First-principles data

Calculations on sulfur-site iodine in Zn4SeS3 (P-43m) (ordered alloy, elemental reference states for all atomic chemical potentials) with r²SCAN with HSE06 band edges (remark: not converged with the cell's size; not checked against measurements) yield a formation energy with the Fermi level at midgap of 1.27 eV and a favoured charge state with the Fermi energy at the middle of the band gap of 1 e.